Computed values

We ran r2SCAN on Hf<sub>2</sub>AuC [Cmcm] and found that its CIELAB lightness L* is 74, its a* (CIELAB colour) is -3, its yellowness (b*) is 4 and its C* is 5.

When Ca<sub>6</sub>Mg<sub>3</sub>Al [P2<sub>1</sub>/m] is calculated with r2SCAN, the bulk modulus B<sub>0</sub> is 24 GPa.

When Ti<sub>3</sub>CrIn<sub>2</sub>C<sub>2</sub> [P3m1] is calculated with r2SCAN, the electron occupation of the 5p subshell per indium atom is 2.3, the centre of gravity of the occupied In 5p states with respect to the Fermi energy is -2.97 eV, the electron occupation of the 2p subshell per carbon atom is 3.4 and the centre of gravity of the occupied C 2p states with respect to the Fermi energy is -3.74 eV.

When Li<sub>3</sub>ScBr<sub>6</sub> [C2] is calculated with r2SCAN + spin-orbit coupling, the SOC-corrected r2SCAN band gap is 3.41 eV.

When Li<sub>3</sub>DyBi<sub>2</sub>S<sub>6</sub> [C2/m] is calculated with r2SCAN shifted to the HSE06 gap, the refractive index along c* at a wavelength of 589 nm is 2.92, the refractive index along the a axis at 589 nm is 3.11 and the index of refraction for b-polarized light (589 nm) is 3.11.

When SrAu<sub>2</sub>GeS<sub>4</sub> [I222] is calculated with r2SCAN+rVV10, the DOS effective mass m<sub>d</sub>* of the conduction band is 0.31 m_0, the effective density of states at the conduction band edge at 300 K is 4.4e+18 cm^-3, the energy separation to the next conduction band is 1.56 eV, the m<sub>h</sub> is 0.53 m_0, the DOS effective mass m*<sub>DOS</sub> (holes) is 0.64 m_0 and the effective density of states for holes at T = 300 K is 1.3e+19 cm^-3.

When HfTe<sub>5</sub> [Cm] is calculated with r2SCAN+rVV10 shifted to the HSE06 gap, the refractive index n (λ → ∞) is 4.80, the ε<sub>∞</sub> is 23.0, the real part of the complex refractive index at 589 nm is 3.53, the Δn(λ → ∞) is 2.556, the birefringence at 589 nm is 0.222 and the direct optical absorption onset E<sub>onset</sub> at 1 μm⁻¹ is 0.91 eV.

When Sc<sub>4</sub>Pt<sub>2</sub>Zn<sub>5</sub> [P2/m] is calculated with r2SCAN, the electron occupation of the 3d subshell per scandium atom is 2.0, the centre of gravity of the occupied Sc 3d states with respect to the Fermi energy is -2.07 eV, the electron occupation of the 5d subshell per platinum atom is 9.0, the centre of gravity of the occupied Pt 5d states with respect to the Fermi energy is -3.93 eV, the electron occupation of the 3d subshell per zinc atom is 10 and the centre of gravity of the occupied Zn 3d states with respect to the Fermi energy is -7.32 eV.

We ran r2SCAN+rVV10 on Sb-121 Mossbauer data on Ca<sub>4</sub>Pd<sub>3</sub>Sb<sub>8</sub> [P-4m2] and found that its site-averaged isomer shift δ<sub>IS</sub> (rel. to InSb) is -0.81 mm/s.

We ran r2SCAN on SrAl<sub>5</sub> [P6/mmm] and found that its hyperbolic bandwidth is 0.00 eV and its mean interband ε″ (800–2500 nm) is 51.

We ran r2SCAN+U+rVV10 on NaFe2Cl6 [C2] and found that its average Bader charge of Na is 0.88 e, its average Bader charge of Fe is 1.47 e and its average Bader charge of Cl is -0.64 e.

When La<sub>2</sub>HTe<sub>2</sub>F [P-6m2] is calculated with r2SCAN, the formation energy is -2.27 eV/atom.